We ran DFT-r2SCAN on Co2GeS4 [#121] and found that its formation energy from the elements is -0.5 eV/atom.
When La2CoTiS5 [#11] is calculated with r²SCAN+rVV10, the density ρ is 5.00 g/cm3, the decomposition energy (negative if stable) is 91 meV per atom and the atomisation energy per atom is 5.60 eV/atom.
When the (0001) surface of Zr2TeBr2 [P63/mmc] is calculated with r²SCAN+D4, the surface energy γ is 0.1 J m-2.
We ran DFT-r2SCAN on Hf2C [#166] and found that its average volume per atom is 16 Å³/atom.
We ran DFT-r2SCAN on Ga2HfO3 [#14] and found that its average volume per atom is 13 Å³/atom.
When sodium gallium hydride (NaGaH4) [#14] is calculated with DFT-r2SCAN (remark: the crystal is unstable), the ΔE for H2 release is -0.79 eV per molecule.
When Ca10(PO4)6S [P-3] is calculated with diffusion Monte Carlo on cohesion (with LDA's fixed nodes, against r²SCAN), the diffusion Monte Carlo correction to the cohesive energy is -0.12 eV/atom.
We ran DFT-r2SCAN on Ir3Cu5 [#123] and found that its formation energy from the elements is 0.0 eV/atom.
We ran r²SCAN+U on Zn2CoF6 [#113] and found that its formation energy from the elements is -2.5 eV/atom.
When SnN2O6 [P21] is calculated with r²SCAN+rVV10, the density ρ is 3.56 g/cm3, the decomposition energy (negative if stable) is 54 meV per atom and the atomisation energy per atom is 4.10 eV/atom.
When a (103) slab of Bi2NiO6 [#136] is calculated with DFT-r2SCAN, the surface energy γ is 0.9 J m-2.
When CuNiO2 [#12] is calculated with r²SCAN+U, the formation energy from the elements is -1.0 eV/atom.
We ran DFT-r2SCAN on BiNiO2F [#9] and found that its magnetic moment per atom is 0.0 μB/atom.
We ran HSE06 with spin-orbit coupling on KBiTe [P-3m1] and found that its offset of the lowest direct bandgap above the fundamental bandgap (HSE06 hybrid functional with spin–orbit interaction) is 0.08 eV, its SOC-induced band gap narrowing (HSE06) is -0.62 eV and its HSE06 band gap without SOC is 0.00 eV.
We ran DFT-r2SCAN on ordered Mg0.75Zn0.25S [#215] and found that its incompressibility is 64 GPa.
When NiN2O2F4 [#12] (start: HSE06) is calculated with spin-polarised G₀W₀@HSE06, the energy of the lowest unoccupied d state relative to the CBM (G0W0 on HSE06) is 4.60 eV.